Computed values

Task: estimate the RPBE result for diffusion of the Si self-interstitial along the coincidence interface of tetragonal MoSi2(110) with Ru(0001) (matched at 7:19 surface cells, rotated by 4.2°, Ru strained by 1.6% and 1.3%) (remark: the same calculation in r2SCAN missed its lab check; an idealized interface; metastable, as the host can rebuild around the defect; the defect probably lies lower away from the interface).
Answer: energy of the defect at the boundary minus that of the same defect in bulk MoSi₂ -2.74 eV

Q: What does DFT-r2SCAN give for Mg on Si's site next to interstitial K in α-quartz SiO2 (P3221) (in its lowest form at each charge) (remark: the supercell may bias an open shell's anisotropy; depends on the cell's size; not checked against measurements)?
A: The lowest principal value of the force dipole tensor at defect charge q = 0 (positive when it dilates the crystal) is 4.8 eV, the P2 (q = 0), elastic dipole tensor eigenvalue with P1 ≤ P2 ≤ P3 (positive for expansion) is 7.6 eV and the largest principal value of the elastic dipole tensor in charge state 0 (positive for lattice expansion) is 19.1 eV.

Q: What does r²SCAN+rVV10 give for the reaction Si-OH + H2S → Si-SH + H2O of one molecule with one Si-OH bond in Si₃₆O₇₅H₆ model of amorphous SiO₂ with a 1:6 OH-to-Si ratio (at one 1.61 Å bond picked for a low transition state, with the attacked Si bonded to 4 O, and the leaving O to 1 H and 1 Si at an angle of 119° to the bond, at the transition state) (remark: the glass is a bond-switching model; the highest of 2 saddles)?
A: The q_Bader(attacked Si) is 3.19 e, the q_Bader(leaving O) is -1.42 e, the net Bader charge on the reacting molecule's S is -0.49 e and the net atomic charge of the transferred H from Bader analysis is 0.58 e.

Q: What does RPBE//rev-vdW-DF2 give for the reaction Ru(acac)2(CO)2* → Ru(acac)(CO)2* + acac* on Al-terminated RuAl(100) (acac: acetylacetonate) (remark: this method puts whole depositions too far uphill)?
A: The energy of reaction with all species adsorbed separately is -1.65 eV.

Q: What does PBEsol ΔSCF on r²SCAN+rVV10 geometries give for a surface W atom (bonded to 10 W, and to C and Al of the adsorbate; 0.1 Å above the adsorbate-free surface's top heavy atom) beside intact adsorbed AlMe2(OiPr) on bare W(110) (coverage 0.88 per nm²) (remark: its lab check passed, but had no case like this; at best metastable, as a reacted form is lower)?
A: The W 4f7/2 core-level binding energy relative to EF (calibrated against one experimental peak) is 31.34 eV and the tungsten 4f7/2 core-electron binding energy shift (ΔCEBE) from the same level in the substrate is -0.05 eV.

Task: estimate the binary-encounter-Bethe (BEB) theory on G0W0 levels//ωB97X-D3(BJ) result for gaseous Sb(CF3)Cl2 (name: dichloro(trifluoromethyl)antimony) (remark: not checked against measurements).
Answer: electron energy at the ionization cross section maximum 81 eV

Task: estimate the DFT-HSE06 result for the carbon interstitial (C_i) in the vicinity of the SiO₂–4H-SiC(11̄00) interface (0.6 Å into the amorphous SiO2 from interface 2, bonded to 1 O + 1 Si at charge +2, bonded to 3 Si at charge -2) (remark: one site in one model; includes a wider rearrangement of the stack; its rebonding leaves an atom further out short of a bond; the defect moves or rebonds away from this site; this method missed its lab check).
Answer: effective correlation energy U_eff at charge state -1 0.68 eV

Q: What does DFT-HSE06 give for a Ge dangling bond back-bonded to three Ge atoms near the Al₂O₃/Ge(001) interface (0.7 Å into the Ge from interface 1, the upper (001) face of Ge against Al2O3, total charge 0, reaction: Ge-H + H′2 → Ge-H′ + HH′) (remark: one path at one site in one model; an end point may not be fully relaxed; the path dips below its start; not checked against measurements)?
A: The initial-state energy relative to the isolated neutral passivated site and gas-phase H₂ is 0.17 eV.

Q: What does DFT-r2SCAN give for the V_C–Al_Si pair in 4H-SiC (in its lowest form at each charge) (remark: its two charges lie on unlike sites or axes; not checked against measurements)?
A: The (1+/0) donor level above the valence band is 1.59 eV, the pressure coefficient of the (+1/0) transition level relative to the valence band maximum is -4 meV/GPa and the pressure coefficient of the depth of the (+1/0) charge transition level below the conduction band edge is 6 meV/GPa.

Q: What does PBEsol ΔSCF on r²SCAN+rVV10 geometries give for an N atom (bonded to 2 C and Ti, and to Cu of the surface; one of 2 alike) of intact adsorbed Ti(NMe2)4 on bare (111)-oriented copper surface (coverage 0.67 per nm²) (remark: not checked against measurements)?
A: The N 1s binding energy shift with respect to N bound to 2 C and one Ti in gas-phase TDMAT (work function of the adsorbate-free surface added) is 0.45 eV.

Task: estimate the LAK on r²SCAN geometries result for an O atom (bonded to 2 Ga and 1 Zn; 3.54 Å from the defect) at interstitial H (charge +1; as a hydroxyl; nearest metals Ga at 2.4 Å, Zn at 2.5 Å, Zn at 2.6 Å, Ga at 2.7 Å and Ga at 3.0 Å) in amorphous Ga-Zn oxide (Ga:Zn = 2:1) (remark: such values missed their lab check; a learned potential made the glass; includes a lasting rearrangement of the glass).
Answer: ¹⁷O C_Q 5.91 MHz

Q: What does rev-vdW-DF2 on r²SCAN+rVV10 geometries give for the reaction Al-O + H2O → Al-OH + H-O of one molecule with one Al-O bond in amorphous LaAlO3 (at one 1.76 Å bond picked for a low transition state and for a low product, with the attacked Al bonded to 4 O, and the leaving O to 2 Al and 1 La at angles of 95° and 121° to the bond) (remark: not checked against measurements; a learned potential made the glass; other bonds change too; the search is unsure in glasses with a metal; the energy may include a settling of the glass)?
A: The pre-reactive complex energy relative to the separated reactants (free molecule and empty glass) is -0.13 eV.

Task: estimate the HSE06 on r²SCAN geometries result for a single Co atom inserted into an amorphous SiCN:H network with 21 at.% H (charge +1, mean over cells) (remark: not checked against measurements; the glass is a bond-switching model; the guest binds to a flaw of the glass in some cells; the glass settles at the lowest site, which raises the barrier; an electronic state is unsure; a lower path may be missing).
Answer: Em for migration 10 Å away from the lowest-energy site 2.64 eV

Task: estimate the ωB97X-D3(BJ) result for the gas-phase ligand transfer SiH₂I₂ + Si(CH₃)₃N(CH₃)₂ → SiH₂IN(CH₃)₂ + SiI(CH₃)₃.
Answer: first reactant's reacting Si–I bond length 2.41 Å, Mayer bond index for the Si-I bond that reacts in the first reactant 1.18, Hirshfeld partial charge on the Si atom of the first reactant 0.24 e, bond distance d(Si–N) (reactant 2, reacting bond) 1.74 Å, Mayer's bond order for the reacting silicon-nitrogen bond in the second-listed reactant 1.07 and Hirshfeld charge on Si in the second reactant 0.41 e

Q: What does DFT-r2SCAN give for Ga-site vanadium in monoclinic Ga₂O₃ (in its lowest form at each charge) (remark: the supercell may bias an open shell's anisotropy; not checked against measurements)?
A: The lowest principal value of the force dipole tensor at defect charge q = 0 (positive when it dilates the crystal) is 1.4 eV, the P2 (q = 0), elastic dipole tensor eigenvalue with P1 ≤ P2 ≤ P3 (positive for expansion) is 2.0 eV and the largest principal value of the elastic dipole tensor in charge state 0 (positive for lattice expansion) is 2.4 eV.

Task: estimate the LAK on r²SCAN geometries result for Mo-doped Zn₂SnO₄ (P₄₁₂₂), 25% Mo_Sn, 3.1×10²¹ cm⁻³ (periodic array of neutral dopants, at the undoped r2SCAN lattice, no spin-orbit coupling) (remark: not checked against measurements).
Answer: calculated ⟨E⟩ − Ev of the majority-spin impurity band in the bandgap 1.66 eV, calculated bottom of the majority-spin impurity band in the band gap, measured from the valence band maximum 1.51 eV, calculated in-gap IB maximum, E_max − Ev (majority spin) 1.80 eV, electron filling of the in-gap majority-spin dopant band 100 %, degree of localisation on Mo of the majority-spin impurity band in the gap 72 % and in-gap IB weight on the NN atoms of Mo (majority spin, ↑) 17 %

Q: What does HSE06 on r²SCAN geometries give for an O atom (bonded to 1 In, 1 Ga and 1 Zn; 3.84 Å from the defect) at an O vacancy with one H 2.1 Å away (charge -1; as H on metal; the missing O was bonded to 1 Ga and 2 Zn; the metals nearest to the vacant site are Ga at 1.5 Å, Zn at 1.6 Å, Zn at 1.9 Å, Ga at 3.3 Å and Zn at 3.4 Å) in amorphous In-Ga-Zn oxide (In:Ga:Zn = 1:1:4) (remark: such values missed their lab check; a learned potential made the glass; it may ionize in a larger cell; metals trap two of the electrons, and in HSE06 such forms are almost never as stable as charge +1)?
A: The ¹⁷O C_Q is 5.45 MHz.

Task: estimate the HSE06 on r²SCAN geometries result for a Ga atom (bonded to 5 O; 3.41 Å from the defect) at an O vacancy holding one H (charge -1; as H on metal; the missing O was bonded to 3 Ga; nearest metals Ga at 1.6 Å, In at 2.2 Å, Ga at 2.3 Å, Ga at 2.9 Å and Ga at 3.4 Å) in amorphous In-Ga mixed oxide with a molar In-to-Ga ratio of 1:2 (remark: such values missed their lab check; a learned potential made the glass; metals trap two of the electrons, and in HSE06 such forms are almost never as stable as charge +1).
Answer: gallium-71 quadrupolar coupling C_Q 17.8 MHz

Q: What does transition-state theory with Eckart tunneling on PBE0-D3(BJ)//ωB97X-D3(BJ) give for gas-phase ligand exchange between ReF₆ and AlCl₃ to form ReClF₅ and AlCl₂F (remark: not checked against measurements; overstated, as the saddle lies below the reactants; strong spin-orbit coupling is left out)?
A: The log₁₀ of the rate coefficient in cm³ molecule⁻¹ s⁻¹ at 100 °C in the high-pressure limit is -15.0, the log₁₀ of the rate coefficient in cm³ molecule⁻¹ s⁻¹ at 200 °C in the high-pressure limit is -15.0, the log₁₀ of the rate coefficient in cm³ molecule⁻¹ s⁻¹ at 300 °C in the high-pressure limit is -15.0 and the log₁₀ of the rate coefficient in cm³ molecule⁻¹ s⁻¹ at 400 °C in the high-pressure limit is -15.0.

Q: What does DD-PBE0 on HSE06 geometries give for the Hᵢ–F_O pair in hafnon (HfSiO₄) (charge +1, spin 1/2, about C1 symmetry, nucleus: H with 2 O at 1.82 to 2.06 Å, 1 Si at 1.98 Å and 1 F at 2.01 Å, part of the defect and with the most spin) (remark: this charge is never the stable one)?
A: The isotropic ¹H HFCC a_iso is 1230 MHz, the ¹H dipolar hyperfine coupling T (A∥ = a_iso + 2T) is 4.98 MHz and the ∫(ρ↑ − ρ↓) dV over the atom's Voronoi cell is 0.637 electrons.

Task: estimate the PBEsol ΔSCF on r²SCAN+rVV10 geometries result for an O atom (bonded to C, and to Al of the surface) of intact adsorbed acetic acid on clean amorphous Al₂O₃ (coverage 0.90 per nm²) (remark: one small patch, and a learned potential made the glass; at best metastable, as a reacted form is lower).
Answer: O 1s binding energy (referenced to the vacuum level of the adsorbate-free surface, calibrated to one measured line) 539.36 eV and oxygen 1s core-electron binding energy shift (ΔCEBE) from the same level in the substrate 2.47 eV

Task: estimate the r²SCAN+rVV10//rev-vdW-DF2 result for the reaction CH3CH2I* → CH2CH2I* + H* on Ir(111) precovered with 2.9 PF3 per nm² (1.03 nm² cell) (remark: the same calculation in rev-vdW-DF2 missed its lab check on clean surfaces' barriers; any barrier to entering the layer is left out).
Answer: saddle-point energy with respect to the gaseous reactant -0.46 eV

Q: What does optB88-vdW//rev-vdW-DF2 give for the reaction Rh(EtCp)(cod)* → Rh(EtCp)* + cod* on Rh(111) precovered with 10.2 H per nm² (1.57 nm² cell, cod: 1,5-cyclooctadiene) (remark: the same calculation in rev-vdW-DF2 missed its lab check on clean surfaces' barriers; DFT didn't follow the whole path)?
A: The activation energy from the adsorbed reactant is 1.43 eV.

Q: What does harmonic transition-state theory on r²SCAN+rVV10//rev-vdW-DF2 give for the reaction Hf(CH3O)(MeCp)2(CH3)* → Hf(MeCp)2(CH3)* + CH3O* on Hf/N-terminated HfN(100) (remark: the same calculation in rev-vdW-DF2 missed its lab check on barriers)?
A: The log10 of the rate constant of the forward reaction in s⁻¹ at 200 °C is 0.7, the log10 of the rate constant of the forward reaction in s⁻¹ at 300 °C is 2.7, the log10 of the rate constant of the forward reaction in s⁻¹ at 400 °C is 4.0, the log₁₀(k_−1/s⁻¹), reverse step, per site with θ = 1 for each reacting adsorbate, T = 300 °C is 3.9 and the log10 of the reaction probability per gas-surface collision at 300 °C is 0.0.